DFT results

PBE+rVV10L run on CoNiSi4 (P4/mmm), (101) surface, 9.2 Å film (remark: doubtful: it includes the strain energy of another functional's geometry) finished: surface energy per unit area = 1.5 J/m^2
HSE06@PBE run on (110)-oriented tetragonal hafnium zirconate surface (I41/a, no. 88), 7.1 Å film finished: computed bandgap = 5.6 eV
PBE run on (100)-oriented MnP-type molybdenum monoarsenide surface (Pnma, no. 62), 9.1 Å film finished: surface energy per unit area = 2.0 J/m^2
PBE0@PBE run on (11-20)-oriented trigonal GaAlSb2 surface (P3m1, no. 156), 4.4 Å film finished: IP = 5.9 eV
PBEsol run on trigonal TaNbN (P31m, no. 157) finished: density of states within about 0.4 eV of the Fermi energy = 0.400 states/eV per atom
PET-OMat-S (machine-learned potential) run on MgCuAl2 (Cmcm), (001) surface, 3.5 Å film finished: surface energy per unit area = 1.4 J/m^2
PET-OMat-S (machine-learned potential) run on orthorhombic TiNiGe2 (Pmn21, no. 31) finished: lowest zone-center optical phonon frequency (negative if imaginary) = 62.89 cm-1
r2SCAN run on C15 Mg2La (Fd-3m, no. 227), neutral lanthanum vacancy, 24-atom cell finished: mean outward NN displacement Δr around the defect = 0.005 Å, displacement d_max of the most displaced host atom = 0.057 Å
PW91 run on rhombohedral Ge3Si5 (R3m, no. 160), gallium on the germanium site (site 3 of 3), 1 in 12 (remark: doubtful: it includes the strain energy of another functional's geometry) finished: ΔE_sub = 0.4 eV
r2SCAN+D3(BJ)+SOC run on (110)-oriented gallium monoarsenide surface, 8.1 Å film finished: conduction band minimum below the vacuum level = 3.9 eV; vs experiment: electron affinity 4.07 eV (single crystal, (110) face, photoelectric threshold minus gap)
PBE run on (11-20)-oriented trigonal Cd2SSe surface (P3m1, no. 156), 6.4 Å film finished: conduction band minimum below the vacuum level = 4.1 eV
vdW-DF-C09 run on trigonal Ba2SrO3 (P-3m1, no. 164), neutral copper at an interstitial site, 24-atom cell (remark: doubtful) finished: net spin magnetisation per cell = 0.001 Bohr magnetons, highest spin magnetic moment among all atomic sites = 0.000 Bohr magnetons